Simulation summary

| Crystal | Space group | System | Theory | Lowest optical phonon frequency at Γ (imaginary shown as negative) [cm⁻¹] |
|---|---|---|---|---|
| AuZn₂ | I4/mmm, tetragonal | +2.25% uniaxial deformation along [110], cell otherwise fixed | vdW-DF-cx | 122.4 |
| BaCaTi₂O₆ | P4/mmm, tetragonal | +1.5% biaxial strain parallel to (001) | PET-MAD-S 1.6+D3(BJ) (machine-learned potential) | -189.7 |